Calculated properties

| Crystal | Space group | Case | Functional | Remark | Result |
|---|---|---|---|---|---|
| CuPbSrO3 | C2/c | - | PBEsol+DMFT | - | maximum dynamically screened moment of a d shell in the paramagnetic state 0.103 μ_B; largest instantaneous d-shell magnetic moment 0.702 μ_B; m*/m_band 1.265 |
| SrPdNiGa5 | Imm2 | (100) surface, 10.0 Å film | BEEF-vdW | doubtful: it includes the strain energy of another functional's geometry | γ_surf 0.8 J/m^2 |
| NbZrCN | P3m1 | Zr-site Pb (site 3 of 3), substitution level 1/12 | r2SCAN+rVV10 | - | substitutional energy 6.8 eV |
| AlAu2(0 0 1) slab | Pnma | 8.9 Å slab | GGA-PBEsol | doubtful | density of electronic states g(E) within roughly 0.2 eV on either side of the Fermi level 0.398 states/eV per atom |
| Ti5Hf2N7 | R-3m | N-site O (site 1 of 4), doped with 14.3% oxygen | HISS | - | density of electronic states g(E) within roughly 0.4 eV on either side of the Fermi level 0.294 states/eV per atom |
| CaZnPtGe2 | I-4m2 | - | r2SCAN+SOC | - | density of electronic states g(E) within roughly 0.4 eV on either side of the Fermi level 0.319 states/eV per atom |
| Yb3Ag2HgGe3 | Amm2 | - | HSE | - | calculated E_gap 0.0 eV |
| zircon-type CrNdO4 | - | - | SOGGA | - | magnetic moment 0.7 μ_B/atom |
| ScAcTeO6 | P312 | neutral Li interstitial, supercell size: 27 atoms | GGA-PBEsol | - | calculated largest energy gap near the Fermi level 2.610 eV; calculated energy separation between the highest filled and lowest empty states 0.000 eV |
| Ni5Ga6 | Immm | - | SevenNet-0 (machine-learned potential) | - | frequency of the lowest Γ-point optical mode (negative values denote imaginary frequencies) 60.43 cm⁻¹ |
| Ga2PSb(11-20) slab | P3m1 | 6.1 Å slab | r2SCAN+rVV10 | - | conduction band minimum below the vacuum level 4.5 eV |
| Na2RhF6 | P-31m | - | HSE | - | calculated energy separation between the highest filled and lowest empty states 2.143 eV; highest spin moment of any atom 0.797 μ_B |